Within r²SCAN, NiMg2La (Cmcm) is found to have a net magnetic moment of 0.00 μB/atom. Within r²SCAN+rVV10, CsYPo2 (R-3m) is found to have a net magnetic moment of 0.00 μB/atom.